First-principles data

Within PBEsol, CoAg4Cu5 [P3m1] is found to have a calculated band gap of 0.00 eV.
Within HSE06, tetragonal Rb$_{2}$TiBrCl$_{5}$ [I4mm] (+0.75% uniaxial strain along [110]) is found to have a calculated band gap of 3.16 eV.
Within HSE06, monoclinic AlSbSe [Cm] (on the lattice of InSbSe) is found to have a calculated band gap of 1.62 eV.
hexagonal intermetallic BaLiBi [P6$_{3}$/mmc] (+1.8% shear strain between [0001] and [1-100]) was studied in sX-LDA, where its calculated band gap equals 0.71 eV.